formula  space group  method  theoretical energy band gap [eV]
Cd3Ti2O7  Cmc21  HSE06  3.63